First-principles data

Q: What does SevenNet-l3i5 (machine-learned potential) give for V5Pt in #65 (remark: without LO-TO splitting)?
A: The highest optical phonon frequency at Γ is 267 cm-1.

Task: estimate the HISS result for WNbFe in #74 (remark: without LO-TO splitting).
Answer: highest optical phonon frequency at Γ 401 cm-1

Q: What does SevenNet-0 (machine-learned potential) give for Sr2BiTaO6 in R-3?
A: The G_Hill is 45.34 GPa, the aggregate Young's modulus Y (VRH) is 121.7 GPa, the elastic tensor component C11 is 219.8 GPa, the elastic tensor component C12 is 116.8 GPa, the elastic tensor component C13 is 83.22 GPa and the elastic tensor component C33 is 170.2 GPa.

Task: estimate the vdW-DF2 result for FrCs3CuBr3 in #38.
Answer: CBM effective mass 0.57 m_0